{"formula": "amorphous Ga2O3", "case": "Ga atom (bonded to 4 O at 1.84 to 1.89 Å), defect-free, quenched sample 5", "xc": "r2SCAN", "remark": "such values missed their lab check; a learned potential made the glass", "⁷¹Ga C_Q [MHz]": -13.6, "electric field gradient asymmetry parameter": 0.39}
{"formula": "clean 2×1-reconstructed Si(001) surface", "case": "band of the rock of GeH2 bonded to two Ge (mixed with the wag of H bonded to Ge and Si; one mode per cell) at the reacting site after the step Ge2H6(g) → Ge2H5* + H* (at the two atoms of one dimer (bare Ge and bare Ge)), 2.4 nm² surface cell", "xc": "PBEsol", "remark": "not checked against measurements; the product may have lower forms", "absolute IR intensity A per cell (E-field perpendicular to the surface) [km/mol]": 0.4}
{"formula": "an extra Rh atom in amorphous TeO2", "case": "charge +3, Fermi level at mid-gap, mean over cells' lowest sites", "xc": "HSE06 on r2SCAN geometries", "remark": "not checked against measurements; a learned potential made the glass", "solution energy (atomic Rh reference) [eV]": -3.28}
{"formula": "[Ce(H₂O)₈]³⁺(aq) + C₅H₇NO₄²⁻(aq) ⇌ [Ce(C₅H₇NO₄)(H₂O)₅]⁺(aq) + 3 H₂O", "case": "ligand, in any protonation state: L-glutamate", "xc": "ωB97M-V/C-PCM//B3LYP-D4 with no outer waters", "remark": "the same calculation in ωB97M-V/SMD missed its lab check", "binding constant expressed as log10 K at 25 °C": 31.8}
{"formula": "monoclinic HfO₂(1̄11) hydroxylated to 2.3 terminal OH/nm² and 2.3 bridging OH/nm²", "case": "reaction O-H* + MgCp2 → O-Mg(C5H5)* + CpH (first ligand exchange), cell area 1.31 nm²", "xc": "HSE06-D3(BJ)//r2SCAN+rVV10", "remark": "r2SCAN+rVV10 missed its lab check on barriers; a higher saddle may lie on the way; a lower path may exist; other bonds change too", "transition state energy E_TS referenced to the non-interacting reactants [eV]": -1.15, "reverse barrier from the adsorbed products [eV]": 1.03}
{"formula": "F interstitial in amorphous In-Ga-Zn-O (In:Ga:Zn = 2:3:1)", "case": "Fermi level at the conduction band edge, relative to ½F₂", "xc": "DD-PBE0", "remark": "a learned potential made the glass; not checked against measurements", "std. dev. of formation energy over sites, q = -1 [eV]": 0.28}
{"formula": "AlN(10-10), with one F on each top Al and one H on each top N", "case": "N atom (bonded to 2 C and Hf; one of 3 alike) of intact adsorbed Hf(NMe2)4, coverage 1.08 per nm²", "xc": "HSE06 ΔSCF on r2SCAN+rVV10 geometries", "remark": "its lab check passed, but had no case like this", "BE(N 1s) relative to E_vac of the surface prior to adsorption (single-line experimental calibration) [eV]": 403.64, "XPS chemical shift of N 1s from the substrate component [eV]": 0.07}
{"formula": "cubic HfC", "sg": "No. 225", "case": "vacancy-assisted Mn migration, substitutional on the Hf site, paired with V_Hf", "xc": "r2SCAN", "remark": "this method missed its lab check; a lower path may be missing", "diffusion activation energy at constant vacancy concentration [eV]": 4.06}
{"formula": "amorphous indium gallium zinc oxide with an atomic ratio of In:Ga:Zn = 10:1:1", "case": "In atom (bonded to 5 O; 2.71 Å from the defect) at interstitial H (charge -1; as a hydroxyl; nearest metals In at 2.4 Å, In at 2.5 Å, In at 2.7 Å, In at 2.9 Å and Ga at 3.2 Å)", "xc": "r2SCAN", "remark": "such values missed their lab check, which had only other elements; a learned potential made the glass; it may ionize in a larger cell; metals trap two of the electrons, and in HSE06 such forms are almost never as stable as charge +1; includes a lasting rearrangement of the glass", "¹¹⁵In quadrupole coupling C_Q (eQV_zz/h) [MHz]": 381, "electric field gradient asymmetry parameter": 0.35}
{"formula": "clean Mo(110) surface after addition of 7.2 S/nm²", "case": "recoil ejection of MoS from the surface, recoil of 11.58 eV along the outward normal given to the entire MoS group with the ligands it shares with neighbours, 10 Mo–Mo, 1 Mo–S and 3 S–Mo surface bonds, Mo 1.72 Å beneath the top atom, cell area 0.84 nm², 0 K, one trajectory", "xc": "r2SCAN molecular dynamics", "restoring force on the MoS group at t = 134.19 fs [eV/Å]": 1.06, "restoring force on the MoS group at t = 167.7 fs [eV/Å]": 0.72, "restoring force on the MoS group at t = 205.92 fs [eV/Å]": 0.43, "restoring force on the MoS group at t = 244.14 fs [eV/Å]": 0.27}
{"formula": "hexagonal Co", "sg": "No. 194", "case": "step edge parallel to [12̄10] (vicinal tilt toward (101̄0)) between (101̄1) terraces, monolayer-high step on the unreconstructed (404̄3) vicinal surface, 17.0 Å wide terraces with closely spaced top two planes, PBEsol minimum-energy edge termination with 8-fold coordinated Co as its least coordinated atom", "xc": "PBEsol", "remark": "the same calculation in r2SCAN+rVV10 missed its lab check; depends on the convention for the terraces' area, here their perpendicular projection", "step energy per repeat unit along the edge [meV]": 103, "step formation energy β per unit length [meV/Å]": 42.1}
{"formula": "surface reaction SiH₃CH₃(a) → SiH₂CH₃(a) + H(a) on the Si termination of TaSi₂(101̄2) in the presence of 11.8 preadsorbed Si atoms per nm²", "case": "supercell area of 1.53 nm²", "xc": "harmonic transition-state theory on RPBE//rev-vdW-DF2", "log10 of the reverse rate coefficient in s⁻¹ per surface site at 300 °C, for unit coverages of the reacting species": -2.3, "common logarithm of the reaction probability per molecule striking the surface from the gas at 300 °C": -9.5}
{"formula": "amorphous oxide of Ga and Zn in the atomic ratio 5:1", "case": "Ga atom (neighbours O at 1.81, 1.83 and 1.85 Å; H at 1.67 Å; nearest metal Ga at 2.83 Å; 1.67 Å from the defect) at an O vacancy holding two H (charge +2; as one H on metal and a hydroxyl; the missing O was bonded to 3 Ga; nearest metals Ga at 1.8 Å, Ga at 1.8 Å, Ga at 2.5 Å, Ga at 3.3 Å and Ga at 3.4 Å)", "xc": "HSE06 ΔSCF on r2SCAN geometries", "remark": "not checked against measurements; a learned potential made the glass; without the cell's charged background, about 0.2 eV higher per unit of positive charge", "Ga 2p XPS binding energy shift vs. the mean over Ga atoms in the defect-free film [eV]": 0.82}
{"formula": "clean Cu(100)", "case": "ordered monolayer of the alcohol C18H38O (R-OH → RO* + ½ H2, R = octadecyl), Γ = 4.51 molecules nm⁻², 2/cell", "xc": "rev-vdW-DF2", "no. of gauche bonds in tails [per cell]": 0, "number of adsorbate–surface bonds averaged over the molecules [per molecule]": 4, "average O–Cu bond length (molecule–surface) [angstrom]": 2.19}
{"formula": "4H-SiC", "case": "O replacing C complexed with Sc replacing Si (O_{C}–Sc_{Si}), 4H polytype, charge 0, spin 1/2, on the hexagonal site of C and the quasi-cubic site of Si, about C1 symmetry, nucleus: Sc with 1 O at 2.05 Å and 3 C at 2.11 to 2.15 Å, part of the defect, 3.05 Å from the atom with the most spin", "xc": "DD-PBE0 on HSE06 geometries", "remark": "not checked against measurements", "⁴⁵Sc quadrupolar coupling constant C_Q [MHz]": 14.0}
{"formula": "MgCl₂ on PtS₂ (antiparallel heterobilayer, AbC BaC stacking)", "case": "stacking written from the bottom layer up, anion sites capitalized, lattice mismatch fully accommodated by strain", "xc": "rev-vdW-DF2", "remark": "not checked against measurements", "stacking energy with respect to AbC AcB [meV per unit cell]": 1.69, "interlayer distance between facing atomic planes [angstrom]": 3.091, "out-of-plane potential difference (top minus bottom, in vacuum) [mV]": 160.2, "rigid-layer shear mode frequency [1/cm]": 17.9, "rigid-layer compressional mode frequency [1/cm]": 36.8}
{"formula": "amorphous oxide of In and Zn in the atomic ratio 2:1", "case": "In atom (with a share of the trapped electrons; neighbours O at 2.07, 2.40, 2.41 and 2.46 Å; nearest metal In at 3.00 Å; 1.59 Å from the defect) at an O vacancy (charge 0; the missing O was bonded to 3 In and 1 Zn; nearest metals In at 1.6 Å, In at 2.1 Å, In at 2.4 Å, Zn at 2.7 Å and In at 3.7 Å)", "xc": "HSE06 on r2SCAN geometries", "remark": "such values missed their lab check, which had only other elements; a learned potential made the glass; it may ionize in a larger cell", "¹¹⁵In quadrupole coupling C_Q (eQV_zz/h) [MHz]": -462, "electric field gradient asymmetry parameter": 0.13}
{"formula": "amorphous oxide of Ga and Zn in the atomic ratio 1:5", "case": "O atom (bonded to 1 Ga and 3 Zn; 3.21 Å from the defect) at an O vacancy with one H 2.6 Å away (charge -1; as H on metal; the missing O was bonded to 1 Ga and 2 Zn; the metals nearest to the vacant site are Zn at 1.4 Å, Zn at 1.5 Å, Zn at 1.8 Å, Ga at 2.5 Å and Zn at 2.9 Å)", "xc": "r2SCAN", "remark": "not checked against measurements; a learned potential made the glass; it may ionize in a larger cell; metals trap two of the electrons, and in HSE06 such forms are almost never as stable as charge +1; without the cell's charged background, about 0.2 eV higher per unit of positive charge; with the core hole its sign may differ", "initial-state O 1s core-level binding energy shift relative to the O average in the defect-free film [eV]": -0.49, "O 1s BE shift (initial state only, same atom, defective minus pristine) [eV]": -0.04}
{"formula": "gaseous Sn(OEt)4", "case": "name: tetraethoxotin", "xc": "binary-encounter-Bethe (BEB) theory on Hartree-Fock orbitals with an ωB97M-V threshold", "remark": "not checked against measurements", "position of the maximum in the electron ionisation cross-section [eV]": 82}
{"formula": "alpha-Al₂O₃", "sg": "No. 167", "case": "Zn replacing Al complexed with an Al vacancy defect (Zn_{Al}–Vac_{Al}), charge -1, spin 3/2, about C1 symmetry, nucleus: O with 2 Al at 1.85 to 1.91 Å and 1 Zn at 2.14 Å, 3.12 Å from the atom with the most spin", "xc": "HSE06", "remark": "the ground state is unsure", "p-projected spin magnetization within the atom's PAW sphere [electrons]": 0.625}
{"formula": "amorphous InGaZnO₄ surface with 6.9 OH groups per nm²", "case": "band of the symmetric C-H stretch of CH3 bonded to Al (2 modes per cell) at the reacting site before the step O-H* + O-AlMe2* → (O)2AlMe* + CH4 (earlier: AlMe3 monomer binds at O-H and loses Me as CH4), 1.2 nm² surface cell", "xc": "rev-vdW-DF2", "remark": "not checked against measurements; one small patch, and a learned potential made the glass", "absolute IR intensity A per cell (E-field perpendicular to the surface) [km/mol]": 4.5}
{"formula": "Al(CH₂CHCH₂)I₂(ads) → Al(CH₂CHCH₂)I(ads) + I(ads) on Al-terminated NiAl(100)", "xc": "r2SCAN+rVV10//rev-vdW-DF2", "remark": "the same calculation in rev-vdW-DF2 missed its lab check", "activation barrier relative to the adsorbed reactant [eV]": 0.08, "apparent activation energy relative to the gas-phase reactant [eV]": -3.86}
{"formula": "wurtzite GaN", "sg": "No. 186", "case": "W replacing Ga (W_{Ga}), charge +1, spin 1, about C3v symmetry, nucleus: Ga with 4 N at 1.94 to 1.98 Å, 3.28 Å from the atom with the most spin, mean of 3 alike", "xc": "PBEsol on HSE06 geometries", "remark": "the isotropic part lacks core polarization", "isotropic hf interaction constant a of ⁶⁹Ga [MHz]": 55.6, "b(⁶⁹Ga) (axial hf term, A∥ = a + 2b) [MHz]": 2.56}
{"formula": "additional N atom in a-W₆₄B₂₀N₁₆", "case": "in one cell, at the highest saddle of the easiest endless path, with nearby atoms B 1.47, B 1.48, W 2.13, W 2.14, W 2.31 Å away, without zero-point energy", "xc": "PBEsol on rescaled r2SCAN geometries", "remark": "not checked against measurements; exchange with the host's own atoms wasn't searched, and may be easier; for H in metallic glasses such barriers are mostly above the measured ones; a learned potential made the glass", "permeability activation energy E_Φ per atom referenced to N₂(g) [eV]": 1.13, "diffusion activation energy E_D [eV]": 2.21}
{"formula": "half-cell reaction [Cu(C₆H₈N₃O₂)(H₂O)₄]⁺(aq) + e⁻ ⇌ [Cu(C₆H₈N₃O₂)(H₂O)](aq) + 3 H₂O in water", "case": "ligand, in any protonation state: L-histidinate", "xc": "PBE0-D3(BJ)/SMD//B3LYP-D4 with 12 explicit outer waters", "remark": "the method's mean absolute error on like measurements is 0.19 V", "standard redox potential (vs. SHE) [V]": 0.02}
{"formula": "(100) LiF surface", "case": "reaction Li* + F* + CF3COOH(g) → Li vacancy + Li(CF3COO)(g) + HF(g) at a top Li atom (originally bonded to 5 F), 1.18 nm² supercell", "xc": "r2SCAN+rVV10", "remark": "this method missed its lab check on which materials etch", "overall reaction energy per atom removed [eV]": 3.53}
{"formula": "all-amorphous Al₂O₃-on-InGa₃Zn₂O₈ stack", "case": "added Al atom (bonded to 4 O at 1.77 to 1.85 Å; 2.1 Å into the amorphous InGa3Zn2O8 from the interface) at Al on Ga's site (charge 0; 2.1 Å into the amorphous InGa3Zn2O8 from the interface) in a stack", "xc": "PBEsol ΔSCF on HSE06 geometries", "remark": "atoms' shifts narrowly missed their lab check; one small model of the interface; the frozen core made Al's shifts 12% off in test molecules; includes this model's interface dipole", "Al 2p XPS peak shift toward higher binding energy from the average position inside the amorphous Al₂O₃ before the defect is introduced [eV]": 0.19, "initial-state contribution to the Al 2p core-level shift relative to the mean line position inside defect-free amorphous Al₂O₃ [eV]": 0.43, "Al 2p binding energy shift arising from final-state effects, relative to the average line inside the amorphous Al₂O₃ in the absence of the defect [eV]": -0.24}
{"formula": "gaseous SnH(OH)2", "case": "name: hydridodihydroxotin", "xc": "G0W0@ωB97X-D3(BJ)//ωB97X-D3(BJ)", "remark": "not checked against measurements", "binding energy of the occupied level numbered 13 from the HOMO, degenerate sets counted once [eV]": 17.8, "binding energy of the occupied level numbered 14 from the HOMO, degenerate sets counted once [eV]": 30.0, "binding energy of the occupied level numbered 15 from the HOMO, degenerate sets counted once [eV]": 30.4}
{"formula": "zinc-blende SiGe", "sg": "F-43m", "case": "Fe on Si's site, an ordered alloy, charge 0, spin 2, about C3v symmetry, nucleus: Si with 4 Ge at 2.40 to 2.42 Å, 3.92 Å from the atom with the most spin, mean of 3 alike", "xc": "HSE06", "remark": "the isotropic part lacks core polarization", "²⁹Si isotropic hyperfine coupling constant [MHz]": -4.64, "b(²⁹Si) (A∥ = a + 2b) [MHz]": -0.66}
{"formula": "gas-phase protolysis TiCpCl3 + HCOOH → Ti(HCOO)Cl3 + CpH", "xc": "transition-state theory with Eckart tunneling on r2SCAN-D4//ωB97X-D3(BJ)", "remark": "the same calculation in ωB97M-V missed its lab check on rates", "log₁₀ of the rate coefficient in cm³ molecule⁻¹ s⁻¹ at 100 °C in the high-pressure limit": -28.1, "log₁₀ of the rate coefficient in cm³ molecule⁻¹ s⁻¹ at 200 °C in the high-pressure limit": -25.6, "log₁₀ of the rate coefficient in cm³ molecule⁻¹ s⁻¹ at 300 °C in the high-pressure limit": -23.8, "log₁₀ of the rate coefficient in cm³ molecule⁻¹ s⁻¹ at 400 °C in the high-pressure limit": -22.5}
{"formula": "the reaction SiH2Cl2* → SiH2Cl* + Cl* on Si-terminated NbSi2(10-12) precovered with 7.8 CH3 per nm²", "case": "1.53 nm² cell", "xc": "RPBE//rev-vdW-DF2", "remark": "the surface itself rearranges; it may split as it lands; the layer rearranges into a higher form than its reference, and a lower one may exist; may include a further rebuilding of the surface; the reactant is unbound in this method, so this means little", "activation barrier relative to the adsorbed reactant [eV]": 1.99}
{"formula": "quartz (SiO₂)", "sg": "No. 154", "case": "Hf replacing Si complexed with N replacing O (Hf_{Si}–N_{O}), charge +1, spin 1, about C1 symmetry, nucleus: O with 1 Si at 1.61 Å and 1 Hf at 1.91 Å, 2.78 Å from the atom with the most spin", "xc": "HSE06", "¹⁷O HFC principal value A_ii (lowest in magnitude) [MHz]": -2.79, "¹⁷O HFC principal value A_ii (second largest in magnitude) [MHz]": -3.11, "¹⁷O A-tensor eigenvalue of largest magnitude [MHz]": -8.53, "core correction A_1c to the ¹⁷O Fermi-contact hyperfine coupling [MHz]": 1.49}